{"formula": "amorphous RuO₂ film on Ru(0001) bearing 3.8 OH/nm² (model of the native oxide on Ru)", "case": "reaction O-H* + MoF6 → O-MoF5* + HF, surface cell area 1.57 nm², p = 10 Pa", "xc": "transition-state theory on optB88-vdW//r2SCAN+rVV10", "remark": "r2SCAN+rVV10 missed its lab check on sticking probabilities; a higher saddle may lie on the way; a structure isn't fully relaxed; its electronic state is in doubt; one patch of a glass that a learned potential made; the reference surface relaxed to a lower form", "kB T² d ln k/dT for the reaction from the adsorbed state at 250 °C [eV]": 0.33, "base-10 logarithm of the unimolecular rate constant from the adsorbed state in s⁻¹ at 250 °C": 9.8, "log10 of the reverse rate constant in s⁻¹ at 250 °C": 8.4, "log10 of the fraction of impinging molecules that react at 250 °C": 0.0}
{"formula": "Si at the Σ3 (111)[11̄0] symmetric tilt grain boundary in bcc Mo", "case": "substitutional at Mo site, 5.82 solute atoms/nm²", "xc": "LAK + Landauer transport", "remark": "the same calculation in r2SCAN missed its lab check on pure metals' clean boundaries", "excess specific resistance relative to the clean boundary [fΩ m²]": 0.904, "RA product [fΩ m²]": 1.71, "average electron reflection coefficient [%]": 66.5, "G/A (Landauer) [×10¹⁵ S/m²]": 0.3893}
{"formula": "α-Ga₂O₃", "case": "Al_Ga center, uncharged defects at 1E20/cm3, mean over crystal directions", "xc": "r2SCAN + T-matrix and Boltzmann transport", "remark": "this method missed its lab check", "lattice thermal conductivity κL at room temperature for a boundary mean free path of 20 nm [W m-1 K-1]": 5.79, "lattice thermal conductivity κL at room temperature for a boundary mean free path of 100 nm [W m-1 K-1]": 9.00, "lattice thermal conductivity κL at room temperature for a boundary mean free path of 1000 nm [W m-1 K-1]": 13.3}
{"formula": "amorphous In-Ga-Zn oxide (In:Ga:Zn = 4:2:3)", "case": "O atom (bonded to 2 In and 2 Zn; 3.67 Å from the defect) at an O vacancy (charge 0; the missing O was bonded to 3 In and 1 Zn; nearest metals In at 1.8 Å, Zn at 1.8 Å, In at 2.5 Å, In at 3.1 Å and Zn at 3.6 Å)", "xc": "r²SCAN", "remark": "such values missed their lab check; a learned potential made the glass", "oxygen-17 quadrupolar coupling C_Q [MHz]": 2.58, "electric field gradient asymmetry parameter": 0.89}